Formula; Symmetry; System; Functional; Direction-averaged lattice thermal conductivity κ_L at 300 K from dispersion-corrected r2SCAN [W/m-K]; κ_lat along the lowest-conductivity axis (T = 300 K, BTE, r²SCAN) [W/m-K]; Ratio of maximum to minimum directional lattice thermal conductivity at 300 K from the Boltzmann transport equation with the r2SCAN functional; Mean ratio of phonon line width to phonon frequency at 300 K (DFT-BTE, r2SCAN) [%]; Relative coherence contribution to the lattice thermal conductivity at 300 K (BTE, r2SCAN) [%]
As₂Te₂S; P2₁/c; temperature: 300; Boltzmann equation in r2SCAN+rVV10; 2.14; 0.88; 3.76; 1.31; 2.92